Simulation summary

DFT (r2SCAN) predicts that a Si dangling bond with three Si back-bonds in the near-interface region of Si(001) covered by Si₂N₂O (1.0 Å into the Si from interface 2, total charge 0, reaction: Si-H + H′2 → Si-H′ + HH′) (remark: one path at one site in one model; only H's modes are counted; the same calculation in HSE06 missed its lab check) has a zero-point correction to the forward barrier (with hydrogen) of -0.017 eV, a zero-point correction to the forward barrier (with deuterium) of -0.012 eV, a zero-point correction to the reverse barrier (with hydrogen) of -0.018 eV, a zero-point correction to the reverse barrier (with deuterium) of -0.013 eV, a zero-point correction to the reaction energy (with hydrogen) of 0.002 eV and a zero-point correction to the reaction energy (with deuterium) of 0.001 eV.

DFT (r2SCAN) gives oxygen vacancy near the a-Al₂O₃/a-InGa₃Zn₂O₈ interface (5.2 Å into the amorphous Al2O3 from interface 1, total charge +2, reaction: H in the O vacancy + H on a nearby anion → the vacancy + H2) (remark: one path at one site in one model; the H2 is bound to the site; the reactants have a lower arrangement; the products have a lower arrangement; only H's modes are counted; not checked against measurements) a zero-point correction to the forward barrier (with hydrogen) of -0.134 eV, a zero-point correction to the forward barrier (with deuterium) of -0.095 eV, a zero-point correction to the reverse barrier (with hydrogen) of -0.036 eV, a zero-point correction to the reverse barrier (with deuterium) of -0.025 eV, a zero-point correction to the reaction energy (with hydrogen) of -0.098 eV and a zero-point correction to the reaction energy (with deuterium) of -0.070 eV.

DFT (r2SCAN) predicts that regular network O atom close to the interface of amorphous HfO₂ on amorphous InGa₃Zn₂O₈ (2.5 Å into the amorphous InGa3Zn2O8 from interface 1, total charge +1, reaction: O-H → H on another O, sought towards the channel's middle) (remark: one path at one site in one model; only H's modes are counted; not checked against measurements) has a zero-point correction to the forward barrier (with hydrogen) of -0.145 eV, a zero-point correction to the forward barrier (with deuterium) of -0.102 eV, a zero-point correction to the reverse barrier (with hydrogen) of -0.133 eV, a zero-point correction to the reverse barrier (with deuterium) of -0.094 eV, a zero-point correction to the reaction energy (with hydrogen) of -0.012 eV and a zero-point correction to the reaction energy (with deuterium) of -0.009 eV.

DFT (r2SCAN) gives regular network O atom close to the interface of amorphous SiO₂ on amorphous InGaZnO₄ (3.2 Å into the amorphous SiO2 from interface 1, total charge +1, reaction: O-H → H on another O, sought towards the channel's middle) (remark: one path at one site in one model; may include a change elsewhere in the stack; only H's modes are counted; not checked against measurements) a zero-point correction to the forward barrier (with hydrogen) of -0.119 eV, a zero-point correction to the forward barrier (with deuterium) of -0.084 eV, a zero-point correction to the reverse barrier (with hydrogen) of -0.118 eV, a zero-point correction to the reverse barrier (with deuterium) of -0.084 eV, a zero-point correction to the reaction energy (with hydrogen) of 0.000 eV and a zero-point correction to the reaction energy (with deuterium) of 0.000 eV.

DFT (r2SCAN) predicts that a regular Hf-O bond near the interface of HfO2/nitrided SiO2 on Si(001) (1.1 Å into the amorphous SiO2 from interface 2, the first interface of SiO2 with HfO2, total charge 0, reaction: Hf-O + H2 → Hf-H + H-O) (remark: one path at one site in one model; the bonds that change differ from those named; an end point may not be fully relaxed; only H's modes are counted, with one too many at the saddle; not checked against measurements) has a zero-point correction to the forward barrier (with hydrogen) of 0.164 eV, a zero-point correction to the forward barrier (with deuterium) of 0.116 eV, a zero-point correction to the reverse barrier (with hydrogen) of -0.046 eV, a zero-point correction to the reverse barrier (with deuterium) of -0.033 eV, a zero-point correction to the reaction energy (with hydrogen) of 0.210 eV and a zero-point correction to the reaction energy (with deuterium) of 0.148 eV.

DFT (r2SCAN) gives a Si dangling bond (backed by two Si and one Ge, a model of the Pb1 centre) near the interface of SiO2 on Si0.5Ge0.5(001) strained to Si (1.0 Å into the Si0.5Ge0.5 from interface 1, total charge +1, reaction: Si-H → bare Si + H in a nearby bond) (remark: one path at one site in one model; only H's modes are counted; the same calculation in HSE06 missed its lab check) a zero-point correction to the forward barrier (with hydrogen) of -0.068 eV, a zero-point correction to the forward barrier (with deuterium) of -0.048 eV, a zero-point correction to the reverse barrier (with hydrogen) of -0.062 eV, a zero-point correction to the reverse barrier (with deuterium) of -0.044 eV, a zero-point correction to the reaction energy (with hydrogen) of -0.006 eV and a zero-point correction to the reaction energy (with deuterium) of -0.004 eV.

DFT (r2SCAN) predicts that a dangling bond on an N atom bonded to two Si and one Al, near Si₃N₄/polar-Al₀.₂₅Ga₀.₇₅N interfaces (1.2 Å into the amorphous Si3N4 from interface 1, the metal face, (0001), of Al0.25Ga0.75N against Si3N4, total charge 0, reaction: N• + H2 → N-H + H) (remark: one path at one site in one model; the released atom ends up bonded, not free; an end point may not be fully relaxed; the start is hardly a minimum; only H's modes are counted, with one too many at the saddle; not checked against measurements) has a zero-point correction to the forward barrier (with hydrogen) of -0.026 eV, a zero-point correction to the forward barrier (with deuterium) of -0.018 eV, a zero-point correction to the reverse barrier (with hydrogen) of -0.102 eV, a zero-point correction to the reverse barrier (with deuterium) of -0.072 eV, a zero-point correction to the reaction energy (with hydrogen) of 0.076 eV and a zero-point correction to the reaction energy (with deuterium) of 0.054 eV.

DFT (r2SCAN) gives a C dangling bond (backed by three Si, a C adatom over a second-layer C) near the interface of nitrided SiO2 on the polar faces of 4H-SiC (0.5 Å into the amorphous SiO2 from interface 1, the Si face, (0001), of 4H-SiC against nitrided SiO2, total charge +1, reaction: C-H + H in a bond of the channel → bare C + H2) (remark: one path at one site in one model; the bonds that change differ from those named; an end point may not be fully relaxed; more than one step, with one saddle converged; the path dips below its end; only H's modes are counted; the same calculation in HSE06 missed its lab check) a zero-point correction to the forward barrier (with hydrogen) of -0.137 eV, a zero-point correction to the forward barrier (with deuterium) of -0.097 eV, a zero-point correction to the reverse barrier (with hydrogen) of 0.083 eV, a zero-point correction to the reverse barrier (with deuterium) of 0.059 eV, a zero-point correction to the reaction energy (with hydrogen) of -0.220 eV and a zero-point correction to the reaction energy (with deuterium) of -0.156 eV.

DFT (r2SCAN) gives an AsGaIn≡As• centre near the interface of Al₂O₃ on As-terminated In₀.₅Ga₀.₅As(001) (1.3 Å into the In0.5Ga0.5As from interface 1, the upper As-terminated (001) face of In0.5Ga0.5As against Al2O3, total charge 0, reaction: As-H → bare As + H in a nearby bond) (remark: one path at one site in one model; the bonds that change differ from those named; a higher saddle may be missing; only H's modes are counted, with one too many at the saddle; not checked against measurements) a zero-point correction to the forward barrier (with hydrogen) of -0.032 eV, a zero-point correction to the forward barrier (with deuterium) of -0.023 eV, a zero-point correction to the reverse barrier (with hydrogen) of -0.034 eV, a zero-point correction to the reverse barrier (with deuterium) of -0.024 eV, a zero-point correction to the reaction energy (with hydrogen) of 0.001 eV and a zero-point correction to the reaction energy (with deuterium) of 0.001 eV.

DFT (r2SCAN) predicts that an N dangling bond (backed by two Si) near the interface of nitrided SiO2 on Si0.75Ge0.25(110) strained to Si (0.3 Å into the amorphous SiO2 from interface 2, total charge +1, reaction: N-H + H in a bond of the channel → bare N + H2) (remark: one path at one site in one model; a route with other bond changes is lower; only H's modes are counted; not checked against measurements) has a zero-point correction to the forward barrier (with hydrogen) of -0.114 eV, a zero-point correction to the forward barrier (with deuterium) of -0.081 eV, a zero-point correction to the reverse barrier (with hydrogen) of 0.010 eV, a zero-point correction to the reverse barrier (with deuterium) of 0.007 eV, a zero-point correction to the reaction energy (with hydrogen) of -0.124 eV and a zero-point correction to the reaction energy (with deuterium) of -0.088 eV.

DFT (r2SCAN) predicts that oxygen vacancy near the a-Al₂O₃/a-InGaZnO₄ interface (0.6 Å into the amorphous Al2O3 from interface 1, total charge 0, reaction: the O vacancy + H2 → 2 H on its cations) (remark: one path at one site in one model; may include a change elsewhere in the stack; its electrons have left the vacancy; only H's modes are counted, with one too many at the saddle; not checked against measurements) has a zero-point correction to the forward barrier (with hydrogen) of -0.045 eV, a zero-point correction to the forward barrier (with deuterium) of -0.032 eV, a zero-point correction to the reverse barrier (with hydrogen) of -0.073 eV, a zero-point correction to the reverse barrier (with deuterium) of -0.052 eV, a zero-point correction to the reaction energy (with hydrogen) of 0.028 eV and a zero-point correction to the reaction energy (with deuterium) of 0.020 eV.

DFT (r2SCAN) gives germanium dangling bond with two Ge neighbors and one O neighbor, near the interface between Ge(001) and GeO₂ (0.9 Å into the Ge from interface 1, total charge 0, reaction: Ge-H + H′2 → Ge-H′ + HH′) (remark: one path at one site in one model; an end point may not be fully relaxed; more than one step, with one saddle converged; the path dips below its end; only H's modes are counted; not checked against measurements) a zero-point correction to the forward barrier (with hydrogen) of -0.050 eV, a zero-point correction to the forward barrier (with deuterium) of -0.036 eV, a zero-point correction to the reverse barrier (with hydrogen) of -0.040 eV, a zero-point correction to the reverse barrier (with deuterium) of -0.028 eV, a zero-point correction to the reaction energy (with hydrogen) of -0.011 eV and a zero-point correction to the reaction energy (with deuterium) of -0.008 eV.